r²SCAN+rVV10 run on alpha-cristobalite SiO2 (101) surface carrying 4.9 × 10¹⁴ single silanols/cm², band of the O-H stretch of weakly hydrogen-bonded OH bonded to Si (the lower in wavenumber of 2 such; one mode per cell) at the reacting site before the step O-MoCl4* + H2O → O-MoCl3(OH)* + HCl (earlier: MoCl5 binds at O-H and loses Cl as HCl), lateral cell size 1.6 nm² (remark: such values missed their lab check in r2SCAN+rVV10; rough for a hydrogen-bonded group) finished: anharmonic wavenumber ν̃_anh (Morse approximation) = 3419 cm^-1
r²SCAN+rVV10 run on β-Si3N4(0001) with 6.0 NH2/nm² and 6.0 NH/nm², band of the antisymmetric N-H stretch of weakly hydrogen-bonded NH2 bonded to Si (one mode per cell) at the reacting site after the step N-H* + SiMe3Cl → N-SiMe2Cl* + CH4, lateral cell size 1.5 nm² (remark: such values missed their lab check in r2SCAN+rVV10; the product may have lower forms; rough for a hydrogen-bonded group) finished: anharmonic wavenumber ν̃_anh (Morse approximation) = 3424 cm^-1